First-principles data

Crystal	Space group	Case	Method	Remark	Result	expt.
stumpflite (PtSb)	-	-	PBE	-	lowest optical phonon at the zone centre (negative if imaginary) 50.05 cm⁻¹	-
tetragonal yttrium oxychloride	P4/nmm, No. 129	-	PET-OMat-S+D3(BJ) (machine-learned potential)	-	lowest optical phonon at the zone centre (negative if imaginary) 96.94 cm⁻¹	-
B32 lithium aluminide	-	+3% axial strain in the [001] direction	TPSS	doubtful: the pseudopotential, basis or grid may have caused an error	lowest optical phonon at the zone centre (negative if imaginary) -263.6 cm⁻¹	-
monoclinic NiRu<sub>3</sub>Al<sub>3</sub> intermetallic	Cm, No. 8	-	PET-OMat-S (machine-learned potential)	-	lowest optical phonon at the zone centre (negative if imaginary) 116.5 cm⁻¹	-
trigonal ordered HgS<sub>0.5</sub>Se<sub>0.5</sub>	P3m1, No. 156	-1% axial strain in the [0001] direction	PET-OMat-S (machine-learned potential)	-	lowest optical phonon at the zone centre (negative if imaginary) 23.50 cm⁻¹	-
manganese(II) iodide	-	freestanding sheet	r2SCAN	-	lowest optical phonon at the zone centre (negative if imaginary) 60.02 cm⁻¹	-
Heusler MoCo<sub>2</sub>Si	-	-	SevenNet-l3i5 (machine-learned potential)	-	lowest optical phonon at the zone centre (negative if imaginary) -108.7 cm⁻¹	-
orthorhombic IrNiCuAl<sub>3</sub> intermetallic	Cmcm, No. 63	-	SevenNet-0 (machine-learned potential)	-	lowest optical phonon at the zone centre (negative if imaginary) -54.58 cm⁻¹	-
monoclinic ordered Ge<sub>1.5</sub>Sn<sub>1.5</sub>N<sub>4</sub>	Pm, No. 6	-	PET-OMat-S (machine-learned potential)	-	lowest optical phonon at the zone centre (negative if imaginary) -118.0 cm⁻¹	-
VC	P-6m2	-2% biaxial strain in the (0001) plane	WC	-	lowest optical phonon at the zone centre (negative if imaginary) 510.3 cm⁻¹	-
TiSi	Cmmm	-2.4% uniaxial strain along [001]	PET-MAD-S 1.6 (machine-learned potential)	-	lowest optical phonon at the zone centre (negative if imaginary) 153.1 cm⁻¹	-
orthorhombic CoNiSn<sub>8</sub> intermetallic	C222, No. 21	-	SevenNet-l3i5 (machine-learned potential)	-	lowest optical phonon at the zone centre (negative if imaginary) 39.54 cm⁻¹	-
orthorhombic vanadium hafnium niobium oxide (VHf<sub>2</sub>NbO<sub>8</sub>)	Cmm2, No. 35	-	PET-OMat-S (machine-learned potential)	-	lowest optical phonon at the zone centre (negative if imaginary) 65.08 cm⁻¹	-
orthorhombic Pb<sub>8</sub>S<sub>2</sub>Se<sub>3</sub>Te<sub>3</sub>	Pmm2, No. 25	-	GFN1-xTB (tight binding)	-	lowest optical phonon at the zone centre (negative if imaginary) -80.18 cm⁻¹	-
molybdenum diselenide	-	freestanding sheet, under an in-plane biaxial strain of -2%	LDA	-	lowest optical phonon at the zone centre (negative if imaginary) 171.7 cm⁻¹	-
hexagonal tantalum disilicide	P6<sub>2</sub>22, No. 180	with the lattice vectors of TaGe<sub>2</sub>	PBEsol	-	lowest optical phonon at the zone centre (negative if imaginary) 95.32 cm⁻¹	-
trigonal ordered Mg<sub>0.5</sub>Zn<sub>0.5</sub>O	P-3m1, No. 164	-1.2% axial strain in the [11-20] direction	PET-MAD-S 1.6 (machine-learned potential)	-	lowest optical phonon at the zone centre (negative if imaginary) 84.00 cm⁻¹	-
hexagonal WMoS<sub>2</sub>Se<sub>2</sub>	P-6m2, No. 187	under biaxial strain of -3% in the (0001) plane	PET-OMat-S+D3(BJ) (machine-learned potential)	-	lowest optical phonon at the zone centre (negative if imaginary) 27.00 cm⁻¹	-
rhombohedral GaBP<sub>2</sub>	R3m, No. 160	-	LDA	-	lowest optical phonon at the zone centre (negative if imaginary) 127.7 cm⁻¹	-
trigonal ordered In<sub>0.5</sub>Al<sub>0.5</sub>Sb	P3m1, No. 156	with the lattice vectors of InGaSb<sub>2</sub>	PBEsol	-	lowest optical phonon at the zone centre (negative if imaginary) 34.55 cm⁻¹	-
15R-ZnS	R3m	-	PBE	-	lowest optical phonon at the zone centre (negative if imaginary) 48.20 cm⁻¹; mean electronic relative permittivity 5.915; long-wavelength refractive index (mean over directions) 2.432; birefringence (extraordinary less ordinary index) 0.010	ZnS (phase not stated): refractive index 2.356 (Ag-activated); ZnS (wurtzite, P63mc): size of the birefringence 0.004 (single crystal, at 1400 nm); ZnS (zincblende, F-43m): electronic permittivity 5.14
rhombohedral zinc germanium nitride	R3m, No. 160	under biaxial strain of -0.8% in the (0001) plane	PET-OMAD-S (machine-learned potential)	-	lowest optical phonon at the zone centre (negative if imaginary) 117.8 cm⁻¹	-
In3Sn	Cmmm	+0.75% biaxial strain in the (010) plane	PBE	-	lowest optical phonon at the zone centre (negative if imaginary) 12.63 cm⁻¹	-
cubic perovskite lead titanate	-	-	PBEsol	doubtful	lowest optical phonon at the zone centre (negative if imaginary) -146.9 cm⁻¹	-
TiF2Br2	Cmmm	+0.8% biaxial strain in the (010) plane	MACE-MPA-0+D3(BJ) (machine-learned potential)	-	lowest optical phonon at the zone centre (negative if imaginary) 35.45 cm⁻¹	-
cubic aluminum phosphide	-	under biaxial strain of +0.8% in the (001) plane	GFN1-xTB (tight binding)	-	lowest optical phonon at the zone centre (negative if imaginary) 363.2 cm⁻¹	-
cubic ordered Sc<sub>0.25</sub>Al<sub>0.75</sub>N	Pm-3m, No. 221	+2% axial strain in the [110] direction	PET-MAD-S 1.6 (machine-learned potential)	-	lowest optical phonon at the zone centre (negative if imaginary) 252.6 cm⁻¹	-
CuGaOTe	P3m1	-	PBE	-	lowest optical phonon at the zone centre (negative if imaginary) -63.99 cm⁻¹	-
LiKH₂S₂	P-4m2, No. 115	external pressure of 4 GPa	PBEsol	-	lowest optical phonon at the zone centre (negative if imaginary) -315.5 cm⁻¹	-
tetragonal Ag<sub>3</sub>Al<sub>5</sub> intermetallic	P4/mmm, No. 123	-	EAM (force field)	-	lowest optical phonon at the zone centre (negative if imaginary) 74.88 cm⁻¹	-
trigonal Ga<sub>4</sub>TeSe<sub>2</sub>S	P3m1, No. 156	-	PET-MAD-S 1.6+D3(BJ) (machine-learned potential)	-	lowest optical phonon at the zone centre (negative if imaginary) 20.25 cm⁻¹	-
trigonal aluminum indium nitride (Al<sub>5</sub>InN<sub>6</sub>)	P31m, No. 157	under biaxial strain of -1.5% in the (0001) plane	PET-OMAD-S (machine-learned potential)	-	lowest optical phonon at the zone centre (negative if imaginary) 159.3 cm⁻¹	-